DFT results

PBEsol on HSE06 geometries predicts that a titanium–zirconium defect pair (Ti_{Hf}–Zr_{Hf}) in HfO2 (space group Pca2_1, #29) (charge +1, spin 1/2, about C1 symmetry, nucleus: Ti with 7 O at 1.88 to 2.27 Å, part of the defect, 2.15 Å from the atom with the most spin) (remark: transition-metal guests' couplings missed their lab check; a lower, rearranged state exists; the electron may be partly the host's own; the orbital term is left out, and may be large) has an axial ⁴⁷Ti hyperfine coupling b (A∥ = a + 2b) of -0.10 MHz.